When Ga_Si near the SiO2/Al0.25Ga0.75N polar-face interfaces (2.0 Å from the N-face Al0.25Ga0.75N (000-1) interface (interface 2) into the amorphous SiO2, bonded to 1 N + 3 O) is calculated with HSE06 (remark: one site in one model; one charge is only metastable; not converged with the cell's size; a broken-symmetry spin state; this method missed its lab check), the +1/0 CTL relative to the Al0.25Ga0.75N VBM is -0.02 eV, the trap level (+1/0) below EC of Al0.25Ga0.75N is 3.74 eV, the (+1/0) charge transition level above the VBM of amorphous SiO2 is 0.83 eV and the depth of the (+1/0) defect level below the conduction band edge of amorphous SiO2 is 6.64 eV.

When a Ga vacancy near the Si3N4/Al0.25Ga0.75N interface, polar faces (site in Al0.25Ga0.75N, distance to interface 1 = 3.2 Å, Al0.25Ga0.75N(0001) metal face next to Si3N4) is calculated with HISS (remark: one site in one model; the defect moves or rebonds away from this site; the same calculation in HSE06 missed its lab check), the +4/+3 CTL relative to the Al0.25Ga0.75N VBM is 0.61 eV and the +3/0 CTL relative to the Al0.25Ga0.75N VBM is 1.21 eV.